At the r2SCAN meta-GGA level, LaPt3Si2 (#191) shows a mass density of 12.15 g/cm3, a decomposition energy ΔE_d (compound minus competing phases) of 177 meV per atom and a density of states at the Fermi level of 0.82 per eV per atom. According to r2SCAN+U, MnFe2V3O12 (Cc) has a largest atomic magnetic moment of 3.94 μB, a magnetization of 0.00 T and an energy gain of the FM state over the most stable alternative spin configuration of -71.5 meV per magnetic atom. According to r2SCAN+rVV10, Pb3(PF6)F5 (Amm2) has a formation enthalpy of -2.73 eV/atom. At the r2SCAN meta-GGA level, LiFeAlH6 (F-43m) shows a formation enthalpy of -0.18 eV/atom. At the r2SCAN+U level, Be3MnO5 (#157) shows a formation enthalpy of -2.59 eV/atom. At the r2SCAN+rVV10 level, CsCl-type EuSe shows a magnetization M of 3.50 μB/atom. Experimentally, EuSe (rock salt, Fm-3m) has a saturation moment per atom of 3.5 μB (0 K, saturation magnetisation). According to r2SCAN+U, TlCoCl3 (#221) has a magnetization M of 0.00 μB/atom. At the r2SCAN meta-GGA level, MnAlSi (#129) shows a mass density of 5.11 g/cm3, a decomposition energy ΔE_d (compound minus competing phases) of -53 meV per atom and a crystal binding energy relative to isolated atoms of 4.15 eV/atom.